[r2SCAN+rVV10] anti-K2NiF4-type Ba4As2O: effective mass of conduction electrons within the a–b plane = 0.22 m₀, c-axis electron effective mass = 0.84 m₀